Computed values

Within the RPA on formation and cohesion (on PBEsol's orbitals), SnGaBa in P6̄m2 is found to have a RPA cohesive energy of 3.15 eV atom⁻¹.
Within r2SCAN, Zn₈Ni₈Mg₆Ge₇ in Fm3̄m is found to have an enthalpy of formation of -0.16 eV atom⁻¹.
Ni₂La₂I in Cmmm was studied in r2SCAN, where its cell volume per atom equals 25.9 A^3/atom.
O1-CoO₂ in P3̄m1 (element: Li) was studied in r2SCAN+U, where its mean binding energy of lithium atoms occupying interstitial voids equals 4.31 eV atom⁻¹, its average Li intercalation voltage equals 4.31 V, its ΔV/V_0 on Li insertion equals 1.3 %, its lithium atoms accommodated per host formula unit equals 1 and its ΔE vs. competing phases (Li-filled host) equals -58 meV per atom.